DFT results

When Ca1 Cu1 Ga2 Si1 in Imm2 is calculated with HSE06 (remark: doubtful: it includes the strain energy of another functional's geometry), the ΔEf is -0.37 eV atom⁻¹.

When Al1 Cl6 Cr1 in R3̄ is calculated with HSE12s, the elastic stiffness c33 is 106.3 GPa, the elastic stiffness c44 is 44.34 GPa, the largest single-site spin moment (m_max) is 2.919 Bohr magnetons, the Poisson's ratio (Voigt–Reuss–Hill average) is 0.170, the aggregate compressional wave velocity VP is 5.473 km s⁻¹ and the S-wave velocity of the polycrystalline material is 3.452 km s⁻¹.

We ran r²SCAN+SOC on ZrVGe in I4/mmm and found that its ΔEf is -0.75 eV atom⁻¹.

When Si2GeSn in Cm (-1.5% uniaxial strain along [010]) is calculated with HSE06, the calculated direct gap Eg,dir is 0.745 eV, the E_strained − E_unstrained is 2.197 meV per atom and the longitudinal stress in uniaxial tension (+) or compression (−) is -1.901 GPa.

We ran PBEsol on C3 Nb1 Si1 W1 in P3m1 (+0.8% biaxial strain in the (10-10) plane) and found that its atomic volume is 12.4 Å³/atom.

We ran mBEEF on B4 Hf1 Y1 in Immm and found that its atomic volume is 10.8 Å³/atom.

We ran evGW0@r²SCAN on Ga1 In2 N5 Y2 in R3̄m (-0.75% biaxial strain in the (10-10) plane) and found that its calculated direct gap Eg,dir is 2.184 eV.

When TaCoNiCu in Pmmm is calculated with mBEEF, the atomic volume is 12.1 Å³/atom.

We ran r2SCAN on moly disilicide in P4/mmm (on the lattice of FeSi2) and found that its mean nearest-neighbour distance is 2.220 angstrom and its mean Mo-site bond distance (CN = 8) is 2.411 angstrom.

We ran SevenNet-l3i5 (machine-learned potential) on hexagonal Pd₂Ge (+2% biaxial strain in the (0001) plane) and found that its atomic volume is 15.5 Å³/atom.

We ran LDA on CaAg3Zn2 in Cmmm and found that its density of states within about 0.2 eV of the Fermi energy is 0.433 states/eV per atom.

When Ag1 In1 S4 Zn2 in I4̄2m is calculated with PET-MAD-S 1.6 (machine-learned potential) (remark: without LO-TO splitting), the highest phonon wavenumber at q = 0 (without LO–TO splitting) is 326 1/cm.

We ran PET-MAD-S 1.6 (machine-learned potential) on C3 Hf1 N3 Ti5 in P4mm and found that its frequency of the lowest Γ-point optical mode (negative values denote imaginary frequencies) is 100.6 1/cm.

We ran r²SCAN0 on hafnium germanate in Pmmm and found that its calculated energy gap is 4.20 eV.

We ran vdW-DF3-opt1 on In3Ga2Al2Sb7 in I-4m2 and found that its ΔEf is -0.10 eV atom⁻¹.

We ran GAM on Al2 Cu1 Pt1 in Fm3̄m and found that its atomic volume is 14.0 Å³/atom.

When Hg2Cd4TeSSe4 in Cm is calculated with Stillinger-Weber (force field), the atomic volume is 28.3 Å³/atom.

We ran r2SCAN on HfIr7 in Fm-3m and found that its atomic volume is 14.7 Å³/atom.

We ran r²SCAN+D3(BJ) on Mg2 S2 Sc2 Se3 in P3̄m1 and found that its atomic volume is 24.3 Å³/atom.

We ran HSE06 on Si5 Sr3 in P6̄2m and found that its atomic volume is 25.3 Å³/atom.

When In1 N4 Sc1 Y2 in Cmmm (+1.2% biaxial strain in the (001) plane) is calculated with r2SCAN (remark: doubtful), the static dielectric constant κ is 158.6.

We ran rSCAN on Al2 S2 Se1 in Imm2 and found that its me* is 0.40 mₑ.

We ran r2SCAN on enargite (Cu₃AsS₄) (-0.5% biaxial strain in the (100) plane) and found that its E_strained − E_unstrained is 0.435 meV per atom and its average in-plane normal stress (+ tensile, − compressive) is -0.773 GPa.

When Ga2 Sc1 Sr1 Zn2 in P3̄m1 (on the lattice of SrYZn2Ga2) is calculated with HISS, the density of states within about 0.2 eV of the Fermi energy is 0.328 states/eV per atom.